Simulation summary

compound, space group, case, theory, remark, result
CaMgIn intermetallic, I4/mmm, "Zn_Mg defect, sublattice concentration 1/10", r2SCAN meta-GGA, -, density of states within about 0.4 eV of the Fermi level 0.567 states/eV per atom
BaIrGe (barium iridium germanide), P213, -, HSE06 hybrid DFT, -, density of states within about 0.4 eV of the Fermi level 0.513 states/eV per atom
TaSi2 (tantalum silicide), P3212, "La_Ta defect, sublattice concentration 1/9", r2SCAN meta-GGA, -, density of states within about 0.4 eV of the Fermi level 0.271 states/eV per atom
MgY2Ag5, I4/mmm, -, r2SCAN+D3(BJ), -, density of states within about 0.4 eV of the Fermi level 0.498 states/eV per atom
V3W intermetallic, P4/mmm, "Mo_W defect, sublattice concentration 1/8", r2SCAN-L, -, density of states within about 0.4 eV of the Fermi level 1.362 states/eV per atom
Ag5Cu3 intermetallic, P4/mmm, "Pb_Ag defect (site 2 of 3), sublattice concentration 1/20", HSE06 hybrid DFT, doubtful, density of states within about 0.4 eV of the Fermi level 0.257 states/eV per atom
CaPd2P2 (calcium palladium phosphide), P2/m, "Zr_Ca defect, sublattice concentration 1/6", r2SCAN+D3(BJ), -, density of states within about 0.4 eV of the Fermi level 0.388 states/eV per atom
Zr3GeSi, Cmmm, -, r2SCAN meta-GGA, -, density of states within about 0.4 eV of the Fermi level 0.688 states/eV per atom
TaMoN (tantalum molybdenum nitride), P4/nmm, "Cl_N defect, sublattice concentration 1/8", v2-sregTM, -, density of states within about 0.4 eV of the Fermi level 0.328 states/eV per atom
Ba8Pd3P (barium palladium phosphide), R-3m, -, BEEF-vdW, -, density of states within about 0.4 eV of the Fermi level 0.802 states/eV per atom
Mo2Ru3Si3Ge2, P2/m, "neutral Vac_Ge defect, 30-atom simulation cell", vdW-DF3-opt1, -, density of states within about 0.4 eV of the Fermi level 0.537 states/eV per atom
Cu3Au-type Mn3Ge, -, "Sn_Mn defect, sublattice concentration 1/24", r2SCAN meta-GGA, -, density of states within about 0.4 eV of the Fermi level 0.800 states/eV per atom; spin polarisation near the Fermi level -20.85 %; largest spin moment on one atom 3.498 μB
Sc3ZrGe2C2, P3m1, -, optB88-vdW, -, density of states within about 0.4 eV of the Fermi level 0.295 states/eV per atom
A15 W, -, "Ca_W defect (12-fold site), sublattice concentration 1/32", HSE06 hybrid DFT, -, density of states within about 0.4 eV of the Fermi level 0.423 states/eV per atom
Hf2V2C3 (hafnium vanadium carbide), C2/m, "Zr_Hf defect, sublattice concentration 1/10", AM05, -, density of states within about 0.4 eV of the Fermi level 0.423 states/eV per atom
Ba2MgPd4Sb3 (barium magnesium palladium antimonide), P-4m2, -, DFT (PBEsol), -, density of states within about 0.4 eV of the Fermi level 0.465 states/eV per atom
YMo6Se8 (yttrium molybdenum selenide), R-3, "P_Se defect (next to 3 Mo and 1 Y), sublattice concentration 1/16", HISS, -, density of states within about 0.4 eV of the Fermi level 0.233 states/eV per atom
WTi2IrO8 (tungsten titanium iridium oxide), Cmm2, "neutral Vac_O defect (site 4 of 4), 24-atom simulation cell", r2SCAN meta-GGA, -, density of states within about 0.4 eV of the Fermi level 0.138 states/eV per atom
Mg3La2Zn3, R3m, "Ga substituting for Zn (site 1 of 3), 1 in 12", DFT (PBEsol), -, density of states within about 0.4 eV of the Fermi level 0.450 states/eV per atom
BaSrPt8B2 (barium strontium platinum boride), P6/mmm, "neutral Ba_i defect, 36-atom simulation cell", HSE06 hybrid DFT, doubtful: a label or description may not fit the structure that was computed, density of states within about 0.4 eV of the Fermi level 0.276 states/eV per atom
TaPt2Ni intermetallic, F222, -, r2SCAN+rVV10, -, density of states within about 0.4 eV of the Fermi level 0.437 states/eV per atom
Mg4Y5Ag intermetallic, P4/mmm, -, mBEEF, -, density of states within about 0.4 eV of the Fermi level 0.893 states/eV per atom
Hf4Ti2PdSb, Pm, -, r2SCAN meta-GGA, -, density of states within about 0.4 eV of the Fermi level 0.953 states/eV per atom; shear modulus (Hill average) 59.06 GPa; Young's modulus (Hill average) 153.2 GPa; energy of mixing from Ti6PdSb and Hf6PdSb in the Pm-3 structure 18.93 meV/atom; Poisson's ratio (Hill average) 0.297; longitudinal speed of sound in a polycrystal 4.290 km/s
Hf4RhCu, P4/mmm, "Au substituting for Cu, 1 in 4", rev-vdW-DF2, -, density of states within about 0.4 eV of the Fermi level 0.675 states/eV per atom